At the DFT-r2SCAN level, Zr4HgSr23O32 [Amm2] shows a bulk modulus B0 of 88 GPa. At the DFT-r2SCAN level, CsLaZnTe3 [Cmcm] shows an E_form of -1.38 eV per atom. According to DFT-r2SCAN, Cu4La4O4SeS3 [P4mm] has a mass density of 6.32 g/cm3, a signed distance to the hull of all other phases (positive above) of 1 meV/atom and an E_coh of 5.63 eV per atom. At the DFT-r2SCAN level, Hg2Pd5Mn [C2/m] shows a bulk modulus B0 of 142 GPa. At the r²SCAN, against HSE06's band edges level, H in an interstitial position in MgAgAs-type PtTiGe shows a donor ionization energy of 0.65 eV, a defect acceptor level above the valence band edge of 0.97 eV and an energy separation between the deepest defect level and the nearest band edge of 0.65 eV. At the DFT-r2SCAN level, Ga11TlAs12 [P3m1] shows an ion-clamped dielectric constant (r²SCAN) of 12.60. At the a learned potential, on a structure that the potential relaxed and DFT didn't level, Ge2Nb9S6 [P-62m] shows an equilibrium volume V0 from ML force field relaxation only (no DFT relaxation) of 18.17 A^3/atom, an energy of formation ΔEf from a machine-learned interatomic potential at the geometry optimized with that potential rather than DFT of -0.913 eV per atom and a MLIP energy above competing phases (MLIP-relaxed structure, no DFT relaxation) of 68 meV/atom. At the DFT-PBEsol level, MoGeSb(101) surface [P4/nmm] shows a WF of 4.66 eV.